Within HSE, the complex formed by Be on a lattice site and a lattice vacancy in carbon (C) [Fd-3m] (charge -3, spin 1/2, about Cs symmetry, nucleus: C with 4 C at 1.49 to 1.55 Å, 1.49 Å from the atom with the most spin, mean of 2 alike) is found to have an isotropic ¹³C hyperfine coupling a of -11.6 MHz, an axial ¹³C hyperfine coupling b (A∥ = a + 2b) of 0.78 MHz, a net spin on the atom (in its Voronoi cell) of -0.004 electrons, a net s spin on the atom (in its PAW sphere) of -0.002 electrons and a net p spin on the atom (in its PAW sphere) of -0.008 electrons.